Computed values

r2SCAN with HSE06 band edges predicts that vanadium substituting for aluminum in Al2GeSe (I-42d) has a number of unpaired electrons (q = +1) of 1, a number of unpaired electrons (q = 0) of 2 and a number of unpaired electrons (q = -1) of 3.